At the r²SCAN with spin-orbit coupling, by independent particles and with the shift to HSE06's gap, where absorption reaches 1 per μm level, monoclinic RbLi2Bi2SbTe3Se3 [C2/m] (gap: HSE06, wavelength: 500, thickness: 500) (remark: by direct transitions alone, 0.27 eV above the indirect gap) shows a photon energy at which absorption reaches 1 per μm with spin-orbit coupling of 1.23 eV.

According to r²SCAN with spin-orbit coupling, by independent particles and with the shift to HSE06's gap, where absorption reaches 1 per μm, monoclinic Bi2Sc3SbO12 [P2/c] (gap: HSE06, wavelength: 589, thickness: 500) has a photon energy at which absorption reaches 1 per μm with spin-orbit coupling of 3.07 eV.

According to r²SCAN with spin-orbit coupling, by independent particles and with the shift to HSE06's gap, where absorption reaches 1 per μm, wurtzite BeTe [P63mc] (gap: HSE06, wavelength: 498, thickness: 500) (remark: by direct transitions alone, 1.24 eV above the indirect gap) has a photon energy at which absorption reaches 1 per μm with spin-orbit coupling of 3.83 eV.